First-principles data

- LaZr₂Ir₂ (I4/mmm, No. 139), at a pressure of 1 GPa: mBEEF volume 22.1 Å³ per atom
- V₃TaN (Pm-3m, No. 221): SG4 (remark: without LO-TO splitting) highest zone-center phonon frequency 655 cm⁻¹